orthorhombic intermetallic LiCaBi [Pnma, No. 62] was studied in r2SCAN+rVV10 shifted to the HSE06 gap, where its computed onset above band gap equals 0.64 eV, its onset of direct absorption at 10 per μm equals 2.16 eV, its direct absorption at 589 nm equals 8.6 per μm and its efficiency of an ideal solar cell 0.5 μm thick by direct absorption equals 17.4 %.

monoclinic C11H15ClN2O2 [P21/m, No. 11] was studied in r2SCAN+rVV10 shifted to the HSE06 gap, where its computed onset above band gap equals 0.06 eV, its onset of direct absorption at 10 per μm equals 2.72 eV, its direct absorption at 589 nm equals 0.00 per μm and its efficiency of an ideal solar cell 0.5 μm thick by direct absorption equals 7.8 %.

2H delafossite CuInO2 was studied in r2SCAN shifted to the HSE06 gap, where its computed onset above band gap equals 1.46 eV, its onset of direct absorption at 10 per μm equals 4.79 eV, its direct absorption at 589 nm equals 0.00 per μm and its efficiency of an ideal solar cell 0.5 μm thick by direct absorption equals 2.5 %.

Within r2SCAN+rVV10 shifted to the HSE06 gap, hexagonal rubidium copper arsenide (Rb5CuAs2) [P63/mmc, No. 194] is found to have a computed onset above band gap of 0.77 eV, an onset of direct absorption at 10 per μm of 1.95 eV, a direct absorption at 589 nm of 17 per μm and an efficiency of an ideal solar cell 0.5 μm thick by direct absorption of 13.1 %.

Within r2SCAN+rVV10 shifted to the HSE06 gap, EuPSe3 [P21/c] is found to have a computed onset above band gap of 0.05 eV, an onset of direct absorption at 10 per μm of 2.37 eV, a direct absorption at 589 nm of 0.00 per μm and an efficiency of an ideal solar cell 0.5 μm thick by direct absorption of 18.4 %.

monoclinic calcium manganese tantalum oxide (Ca2MnTaO6) [P21/m, No. 11] was studied in r2SCAN+U shifted to the HSE06 gap, where its computed onset above band gap equals 0.29 eV, its onset of direct absorption at 10 per μm equals 3.67 eV, its direct absorption at 589 nm equals 0.00 per μm and its efficiency of an ideal solar cell 0.5 μm thick by direct absorption equals 7.2 %.

rhombohedral potassium chromium plutonium sulfide (K4CrPu3S8) [R-3m, No. 166] was studied in r2SCAN+rVV10 shifted to the HSE06 gap, where its computed onset above band gap equals 0.24 eV, its onset of direct absorption at 10 per μm equals 1.96 eV, its direct absorption at 589 nm equals 28 per μm and its efficiency of an ideal solar cell 0.5 μm thick by direct absorption equals 24.6 %.

Within r2SCAN+rVV10 shifted to the HSE06 gap, orthorhombic Sn2SeS3 [Pmn21, No. 31] is found to have a computed onset above band gap of 0.63 eV, an onset of direct absorption at 10 per μm of 2.80 eV, a direct absorption at 589 nm of 0.40 per μm and an efficiency of an ideal solar cell 0.5 μm thick by direct absorption of 13.0 %.